At the DFT-HSE06 level, a phosphorus-on-indium substitution (P$_\text{In}$) in cubic indium arsenide (F$\bar{4}$3m, No. 216) (charge +2) shows a d(P–As) for the 4 closest As atoms of 2.40 Å and a stretching force constant between phosphorus and each of its 4 nearest arsenic atoms of 4.5 eV/Å². According to DFT-r2SCAN, a phosphorus-on-boron substitution (P$_\text{B}$) in cubic boron arsenide (neutral) (remark: rough, as its electronic state depends on the k-points) has a d$_{NN}$(P–As) of 2.32 Å, a bond-stretching force constant k between P and its nearest As neighbor of 10.0 eV/Å², a P–As distance (2nd to 4th nearest As atoms) of 2.37 Å and a radial force constant k$_r$ between P and each of the 2nd to 4th closest neighbouring As atoms of 4.9 eV/Å². At the DFT-r2SCAN level, a phosphorus-on-gallium substitution (P$_\text{Ga}$) in cubic gallium arsenide (charge +1, 1 unpaired electron) shows a d$_{NN}$(P–As) of 2.42 Å, a bond-stretching force constant k between P and its nearest As neighbor of 4.4 eV/Å², a P–As distance (2nd to 4th nearest As atoms) of 2.47 Å and a radial force constant k$_r$ between P and each of the 2nd to 4th closest neighbouring As atoms of 2.4 eV/Å². At the DFT-HSE06 level, a phosphorus-on-aluminum substitution (P$_\text{Al}$) in zinc-blende aluminum arsenide (F$\bar{4}$3m, No. 216) (charge +2) shows a d(P–As) for the 4 closest As atoms of 2.38 Å and a stretching force constant between phosphorus and each of its 4 nearest arsenic atoms of 5.5 eV/Å².